Calculated properties

PBEsol on HSE06 geometries gives Ni(In) in bixbyite In₂O₃ (charge 0, spin 1/2, on the In site with 6 O at a mean 2.18 Å, about Ci symmetry, nucleus: In with 6 O at 2.14 to 2.27 Å, 3.3 Å from the atom with the most spin, mean of 2 alike) (remark: the isotropic part lacks core polarization) an isotropic ¹¹⁵In hyperfine coupling a of -23.5 MHz and an axial ¹¹⁵In hyperfine coupling b (A∥ = a + 2b) of 0.68 MHz.